{"formula": "Cs3AuGe4", "sg": "Pmmn", "case": "under biaxial strain of +2.4% in the (001) plane", "xc": "MACE-MPA-0+D3(BJ) (machine-learned potential)", "energy relative to the unstrained cell [meV/atom]": 4.616, "mean in-plane stress, positive in tension [GPa]": 0.805}
{"formula": "Ta5Mn4Ir", "sg": "P4/mmm", "case": "+1.2% uniaxial strain along [110]", "xc": "r2SCAN", "energy relative to the unstrained cell [meV/atom]": 1.288, "uniaxial stress, positive in tension [GPa]": 2.609}
{"formula": "Mn2CoSi3", "sg": "Cmmm", "case": "uniaxial [100] strain of +3%", "xc": "CHGNet 0.3.0 (machine-learned potential)", "energy relative to the unstrained cell [meV/atom]": 2.207, "uniaxial stress, positive in tension [GPa]": 1.877}
{"formula": "CuAl2-type FeGe2", "case": "shear strain of +4.5% between the [110] and [001] directions", "xc": "MACE-MPA-0 (machine-learned potential)", "energy relative to the unstrained cell [meV/atom]": 3.347, "shear stress [GPa]": 1.613}
{"formula": "ScBiS3", "sg": "R3c", "case": "under biaxial strain of -2% in the (0001) plane", "xc": "PET-OMAD-S (machine-learned potential)", "energy relative to the unstrained cell [meV/atom]": 5.689, "mean in-plane stress, positive in tension [GPa]": -1.962}
{"formula": "Cd2TaN3", "sg": "C2/m", "case": "uniaxial [100] strain of +1.6%", "xc": "r2SCAN", "energy relative to the unstrained cell [meV/atom]": 2.096, "uniaxial stress, positive in tension [GPa]": 3.297}
{"formula": "Ti5TaSb2", "sg": "P-4m2", "case": "uniaxial [001] strain of -1%", "xc": "PBEsol", "energy relative to the unstrained cell [meV/atom]": 1.003, "uniaxial stress, positive in tension [GPa]": -1.942}
{"formula": "WIr3Co2", "sg": "C2/m", "case": "-2.25% uniaxial strain along [001], other dimensions held", "xc": "MACE-MPA-0 (machine-learned potential)", "energy relative to the unstrained cell [meV/atom]": 9.145, "uniaxial stress, positive in tension [GPa]": -9.737}
{"formula": "Sr2Nb2O7", "sg": "Cmc21", "case": "-1% uniaxial strain along [100]", "xc": "PBEsol", "energy relative to the unstrained cell [meV/atom]": 1.041, "uniaxial stress, positive in tension [GPa]": -2.305}
{"formula": "Cu3Au-type TiPt3", "case": "uniaxial [001] strain of +0.5%", "xc": "PET-OMAD-S (machine-learned potential)", "energy relative to the unstrained cell [meV/atom]": 0.278, "uniaxial stress, positive in tension [GPa]": 1.198}
{"formula": "ordered MgSn0.5Si0.5As2", "sg": "I-4", "case": "under biaxial strain of +2% in the (100) plane", "xc": "PET-MAD-S 1.6 (machine-learned potential)", "energy relative to the unstrained cell [meV/atom]": 4.680, "mean in-plane stress, positive in tension [GPa]": 1.426}
{"formula": "stillwellite-type PbBPO5", "case": "under biaxial strain of +1.2% in the (10-10) plane", "xc": "PET-OMat-S (machine-learned potential)", "energy relative to the unstrained cell [meV/atom]": 1.919, "mean in-plane stress, positive in tension [GPa]": 2.057}
{"formula": "rock-salt YN", "case": "shear strain of +1.12% between the [001] and [110] directions", "xc": "WC", "energy relative to the unstrained cell [meV/atom]": 0.721, "shear stress [GPa]": 1.437}
{"formula": "Nb2MoO8", "sg": "Cmm2", "case": "under biaxial strain of +3% in the (001) plane", "xc": "PET-OMAD-S (machine-learned potential)", "energy relative to the unstrained cell [meV/atom]": 32.74, "mean in-plane stress, positive in tension [GPa]": 12.23}
{"formula": "Sn2Si5C", "sg": "I-4", "case": "under biaxial strain of +3.6% in the (001) plane", "xc": "r2SCAN", "energy relative to the unstrained cell [meV/atom]": 23.44, "mean in-plane stress, positive in tension [GPa]": 4.999}
{"formula": "Nb5B6", "sg": "Cmmm", "case": "under biaxial strain of -0.8% in the (100) plane", "xc": "PET-OMAD-S (machine-learned potential)", "energy relative to the unstrained cell [meV/atom]": 2.169, "mean in-plane stress, positive in tension [GPa]": -4.206}
{"formula": "Ta2Nb4As3Bi3", "sg": "Cm", "case": "+3% biaxial strain in the (100) plane", "xc": "PET-OMat-S (machine-learned potential)", "energy relative to the unstrained cell [meV/atom]": 23.69, "mean in-plane stress, positive in tension [GPa]": 5.947}
{"formula": "ordered In0.6Al0.2Ga0.2P0.2As0.8", "sg": "C2", "case": "under biaxial strain of -3% in the (100) plane", "xc": "PBEsol", "energy relative to the unstrained cell [meV/atom]": 14.06, "mean in-plane stress, positive in tension [GPa]": -2.961}
{"formula": "MnAu8Cu2", "sg": "C2/m", "case": "under biaxial strain of -1.5% in the (100) plane", "xc": "PET-OMat-S (machine-learned potential)", "energy relative to the unstrained cell [meV/atom]": 2.181, "mean in-plane stress, positive in tension [GPa]": -1.396}
{"formula": "A15 Zr3Au", "sg": "Pm-3n", "case": "under biaxial strain of +3% in the (111) plane", "xc": "PBEsol", "remark": "doubtful", "energy relative to the unstrained cell [meV/atom]": 17.40}
{"formula": "TaAs2", "sg": "C2/m", "case": "under biaxial strain of -2% in the (001) plane", "xc": "MS-B86bl", "energy relative to the unstrained cell [meV/atom]": 14.74, "mean in-plane stress, positive in tension [GPa]": -6.616}
{"formula": "H4Hg2N2BrCl", "sg": "Pmm2", "case": "under biaxial strain of +2.4% in the (001) plane", "xc": "PET-OMAD-S (machine-learned potential)", "energy relative to the unstrained cell [meV/atom]": 2.141, "mean in-plane stress, positive in tension [GPa]": 0.964}
{"formula": "InGa2AlAs4", "sg": "Pm", "case": "+1.5% uniaxial strain along [100]", "xc": "PET-OMat-S (machine-learned potential)", "energy relative to the unstrained cell [meV/atom]": 1.492, "uniaxial stress, positive in tension [GPa]": 1.286}
{"formula": "Al7Sb5As2", "sg": "R3m", "case": "(0001)-plane biaxial strain: +2%, cell clamped out of plane", "xc": "PET-OMAD-S (machine-learned potential)", "energy relative to the unstrained cell [meV/atom]": 8.607, "mean in-plane stress, positive in tension [GPa]": 2.410}
{"formula": "Ag7Cu", "sg": "P4/mmm", "case": "+2% biaxial strain in the (110) plane, other dimensions held", "xc": "EAM (force field)", "energy relative to the unstrained cell [meV/atom]": 8.884, "mean in-plane stress, positive in tension [GPa]": 4.129}
{"formula": "ordered WGe0.5Sn1.5", "sg": "Cm", "case": "shear strain of +4.5% between the [010] and [001] directions", "xc": "PET-MAD-S 1.6 (machine-learned potential)", "energy relative to the unstrained cell [meV/atom]": 17.42, "shear stress [GPa]": 6.739}
{"formula": "Ni3Ga", "sg": "I4/mmm", "case": "uniaxial [110] strain of +1.5%", "xc": "PET-MAD-S 1.6 (machine-learned potential)", "energy relative to the unstrained cell [meV/atom]": 1.281, "uniaxial stress, positive in tension [GPa]": 2.464}
{"formula": "Mo3Rh", "sg": "Pm-3n", "case": "under biaxial strain of +1.5% in the (110) plane", "xc": "MACE-MPA-0 (machine-learned potential)", "energy relative to the unstrained cell [meV/atom]": 6.710, "mean in-plane stress, positive in tension [GPa]": 4.578}
{"formula": "WO3", "sg": "P4/nmm", "case": "+0.75% shear strain between [001] and [100]", "xc": "TPSS", "energy relative to the unstrained cell [meV/atom]": 0.148, "shear stress [GPa]": 0.445}
{"formula": "thortveitite-type Zn2V2O7", "case": "shear strain of +3.6% between the [010] and [100] directions", "xc": "PET-OMat-S (machine-learned potential)", "energy relative to the unstrained cell [meV/atom]": -5.571, "shear stress [GPa]": -0.880}
{"formula": "Cs3RhF6", "sg": "C2/m", "case": "uniaxial [010] strain of -2%", "xc": "PBEsol", "energy relative to the unstrained cell [meV/atom]": 0.720, "uniaxial stress, positive in tension [GPa]": -0.456}
{"formula": "epsilon-Cu3Sn", "sg": "Pmmn", "case": "+1.2% uniaxial strain along [010]", "xc": "PET-OMAD-S (machine-learned potential)", "energy relative to the unstrained cell [meV/atom]": 0.708, "uniaxial stress, positive in tension [GPa]": 1.240}